Computed values

When Y₂PF₃ (No. 65) is calculated with DFT (r2SCAN), the lattice constant a is 7.935 Å, the lattice constant b is 8.612 Å, the lattice constant c is 4.193 Å, the density is 3.080 g/cm³, the mean distance to the nearest neighbour is 2.265 Å and the shortest distance from F to its first shell of neighbours is 2.163 Å.

When TiSi3O8 (P3m1) is calculated with DFT (PBEsol) (remark: doubtful), the mean electron mass is 4.35 electron masses.